Computed values

When a C dangling bond (backed by three C, a C on a Si site of the top layer) near the interface of SiO2 on the polar faces of 4H-SiC (model 4) (0.9 Å into the 4H-SiC from interface 1, the Si face, (0001), of 4H-SiC against SiO2, total charge 0, reaction: C• + H2O → C-OH + H) is calculated with LC-ωPBE (remark: one path at one site in one model; not checked against measurements), the energy of the initial state relative to the neutral dangling bond alone and H2O in the gas is 0.18 eV, the energy of the transition state relative to the neutral dangling bond alone and H2O in the gas is 2.72 eV and the energy of the final state relative to the neutral dangling bond alone and H2O in the gas is 1.57 eV.
When an As dangling bond (back-bonded to two Ga) near the Al₂O₃/As-terminated GaAs(001) interface (0.7 Å into the GaAs from interface 1, the upper As-terminated (001) face of GaAs against Al2O3, total charge 0, reaction: among the atoms of As• + H2O, a step that breaks O-H and forms As-H and Al-O) is calculated with r²SCAN (remark: one path at one site in one model; the reactants have a lower arrangement; not checked against measurements), the energy of the initial state relative to the neutral dangling bond alone and H2O in the gas is -0.81 eV.
When a Si dangling bond back-bonded to three O atoms near the Si(001)/SiO₂ interface, model 3 (3.6 Å into the amorphous SiO2 from interface 2, total charge 0, reaction: Si• + H2O → Si-OH + H) is calculated with HISS (remark: one path at one site in one model; the released atom ends up bonded, not free; not checked against measurements), the energy of the initial state relative to the neutral dangling bond alone and H2O in the gas is -0.23 eV and the energy of the transition state relative to the neutral dangling bond alone and H2O in the gas is 0.90 eV.
We ran LC-ωPBE on a Si dangling bond (backed by two Si and one Ge, a model of the Pb1 centre) near the interface of SiO₂ on Si₀.₇₅Ge₀.₂₅(001) coherently strained to Si (1.0 Å into the Si0.75Ge0.25 from interface 1, total charge 0, reaction: Si• + H2O → Si-OH + H) (remark: one path at one site in one model; the released atom ends up bonded, not free; not checked against measurements) and found that its energy of the initial state relative to the neutral dangling bond alone and H2O in the gas is -0.09 eV, its energy of the transition state relative to the neutral dangling bond alone and H2O in the gas is 1.94 eV and its energy of the final state relative to the neutral dangling bond alone and H2O in the gas is -0.13 eV.
When a Ge dangling bond with mixed back-bonding (two Si, one Ge) near SiO₂-covered relaxed Si₀.₅Ge₀.₅(001) (0.9 Å into the Si0.5Ge0.5 from interface 1, total charge 0, reaction: Ge• + H2O → Ge-OH + H) is calculated with r2SCAN+rVV10 (remark: one path at one site in one model; the released atom ends up bonded, not free; not checked against measurements), the energy of the initial state relative to the neutral dangling bond alone and H2O in the gas is -0.35 eV and the energy of the transition state relative to the neutral dangling bond alone and H2O in the gas is 0.58 eV.